Calculated properties

Compound & Symmetry & System & Method & Remark & Ionization potential (IP) [eV] \\
\hline
In$_{2}$TeSe & No. 186 & atomically thin sheet, 2-layer slab & r2SCAN+D3(BJ) & doubtful & 5.34 \\